| Formula | Symmetry | System | Functional | Remark | Surface energy γ [J/m^2] |
|---|---|---|---|---|---|
| CuAsO4 | I41md | (100) surface, 9.5 Å film | TM | doubtful: it includes the strain energy of another functional's geometry | 0.56 |
| tetragonal Y5AgIn4 | P4/mmm | (101) slab, 10.5 Å film | PET-MAD-S 1.6 (machine-learned potential) | - | 1.26 |
| monoclinic Sr2HfBiO6 | P2_1/c | (010) slab, 11.9 Å film | WC | doubtful: it includes the strain energy of another functional's geometry | 0.94 |
| monoclinic Mo2N3 | Cm | (010) slab, 12.8 Å film | DFT (r2SCAN) | - | 2.46 |
| monoclinic SrNi2In2 | C2/m | (110) slab, 11.4 Å film | HISS | doubtful: it includes the strain energy of another functional's geometry | 0.96 |
| Sc2Ni6Si | P-3m1 | (0001) surface, 5.3 Å film | DFT (PBEsol) | - | 1.81 |
| TiRu3P2 | Pmc21 | (010) surface, 13.6 Å film | hybrid DFT (HSE06) | doubtful: it includes the strain energy of another functional's geometry | 2.48 |
| tetragonal Ag2CdSiS4 | I-42m | (100) slab, 13.8 Å film | DFT (r2SCAN) | - | 0.73 |